| Compound | Case | Method | Remark | Result |
|---|---|---|---|---|
| cleavage of the CoBr–Cl bond in gas-phase CoClBr | - | r2SCAN-D4//ωB97X-D3(BJ) | not checked against measurements | BDE(0 K) 4.29 eV |
| gas-phase dissociative ionization e⁻ + Ge(OEt) → Ge + OEt⁺ (rearranged) + 2 e⁻ | - | ωB97M-V//ωB97X-D3(BJ) | not checked against measurements; an atom's spin-orbit lowering may be too small | Eth (thermochemical, 0 K) 9.89 eV |
| F adsorbed on the clean a-HfO2 surface | 0.84/nm² coverage | r2SCAN+rVV10 | one small patch, and a learned potential made the glass | surface distortion energy 2.22 eV; interaction energy between the deformed adsorbate and the deformed surface -5.63 eV; nonlocal dispersion contribution to the adsorption energy -0.08 eV; ΔZPE_ads 0.06 eV; harmonic wavenumber of the highest-frequency adsorbate mode 587 cm⁻¹ |
| gaseous TiCl3(NEt2) | name: trichloro(diethylamido)titanium | r2SCAN-D4//ωB97X-D3(BJ) | not checked against measurements; the ion is at best metastable | adiabatic ionization potential 8.30 eV |